Simulation summary

r2SCAN run on Ge dangling bond (backed by two Si and one Ge) with added SH near the interface of SiO2 on relaxed Si0.5Ge0.5(001), 0.9 Å into the Si0.5Ge0.5 from interface 1 (remark: one site in one model; the site was built around H, so may be tight; a lower structure may be missing; not checked against measurements) finished: passivation reaction energy (negative if exothermic) exchanging atoms with orthorhombic S8 and H2 molecules (Fermi level at mid-gap of Si0.5Ge0.5) = -0.92 eV, reaction energy for defect + H2S → passivated defect + 1/2 H2 (negative if exothermic), Fermi level at midgap of Si0.5Ge0.5 = -0.64 eV